DFT results

When tetragonal BiPbPd6 (P4/mmm) is calculated with r2SCAN, the density is 12.79 g/cm³, the mean distance to the nearest neighbour is 2.885 Å, the lattice constant a is 4.097 Å, the lattice constant c is 8.162 Å and the mean distance from the Pb site to its 12 nearest neighbours is 2.887 Å.